1. Mo(110), with half a layer of O in threefold hollows (2×1), band of the in-plane vibration of H bonded to three Mo (the lower in wavenumber of 2 such; one mode per cell) at the reacting site after the step H2O → OH* + H* (H2O dissociates at a bond to H), 1.1 nm² cell: r2SCAN+rVV10 (remark: not checked against measurements; the product may have lower forms) IR intensity per cell with the field normal to the surface 0.7 km/mol